First-principles data

When a neutral vacancy on the carbon sublattice (v<sub>C</sub>) in V<sub>2</sub>CS (R-3m, rhombohedral) (28-atom cell, from the pure elements) is calculated with DFT (PBEsol), the formation energy is 2.32 eV.
When intermetallic TiCu<sub>2</sub> (P6<sub>3</sub>/mmc, hexagonal) is calculated with HSE12, the net magnetic moment is 0.72 μB/atom.
We ran BEEF-vdW on the (010) face of scandium hafnium niobium nitride Sc<sub>3</sub>Hf<sub>2</sub>NbN<sub>6</sub> (C2/m, monoclinic) (14.1 Å film) and found that its work function is 3.25 eV.
We ran optB88-vdW on L12 TiRh<sub>3</sub>(111) surface (11.0 Å film) (remark: doubtful: it includes the strain energy of another functional's geometry) and found that its surface energy is 2.42 J/m2.